Fe8MoHf3 (R3m) by DFT (r2SCAN) -> formation energy -0.1 eV per atom
Y2BiSe (R-3m) by r2SCAN+rVV10 -> formation energy -1.6 eV per atom
Al2ZnAg5 (Pbam) by DFT (r2SCAN) -> formation energy 0.0 eV per atom
InLiCs2As2 (Ibam) by r2SCAN+rVV10 -> formation energy -0.7 eV per atom
Mn4SbSe8 (R-3m) by DFT (r2SCAN) -> formation energy -0.6 eV per atom
PbK2F6 (P-3m1) by DFT (r2SCAN) -> formation energy -2.6 eV per atom
Rh4HfMg3 (P4/mmm) by DFT (r2SCAN) -> formation energy -0.7 eV per atom
LiEuP4O12 (C2/c) by DFT (r2SCAN) -> formation energy -2.6 eV per atom